{"formula": "amorphous InGaZnO4 (cooled at 270 K/ps)", "case": "In atom (bonded to 4 O; 3.14 Å from the defect) at an O vacancy holding one H (charge +1; as H on metal; the missing O was bonded to 2 In and 2 Ga; nearest metals Ga at 1.8 Å, In at 2.1 Å, Ga at 2.3 Å, In at 2.5 Å and In at 3.6 Å)", "xc": "r2SCAN", "remark": "such values missed their lab check, which had only other elements; a learned potential made the glass", "¹¹⁵In quadrupole coupling C_Q (eQV_zz/h) [MHz]": 169, "η_Q": 0.38}